Calculations on S on N's site next to a vacancy of N in wurtzite AlN (P63mc) (charge +1, spin 1/2, about C1 symmetry, nucleus: N with 4 Al at 1.87 to 1.89 Å, 3.27 Å from the atom with the most spin, mean of 2 alike) with r²SCAN on HSE06 geometries (remark: in a test radical the isotropic part was over 25% off the all-electron value) yield an isotropic ¹⁴N hyperfine coupling a of 17.2 MHz and an axial ¹⁴N hyperfine coupling b (A∥ = a + 2b) of 2.25 MHz.